Simulation summary

1. the aqueous cleavage of the Si-O bond of Si(OH)3-OPO(OH)2 (a cluster model of phosphosilicate glass) by H3PO4, 3 further explicit waters, etchant at 1 mol/L, associative path: LC-ωPBE-D3(BJ)/SMD//B3LYP-D4 (remark: this method missed its lab check) Gibbs free energy of activation ΔG‡ at 25 °C for the greatest climb from the reactants or any previously reached minimum 28.8 kJ/mol, lg(k/s⁻¹) per bond from Eyring theory at 25 °C and c(etchant) = 1 mol/L 7.8